Computed values

formula & symmetry & theory & ħω at interband Im ε = 1 (best-conducting or mean polarization) [eV] & first plasmon energy Ep (best-conducting or mean polarisation) [eV] \\
\hline
KNa2Ni2N2 (potassium sodium nickel nitride) & P4/mbm, tetragonal & r²SCAN+rVV10, for the best-conducting or the mean polarisation & 4.43 & 3.88 \\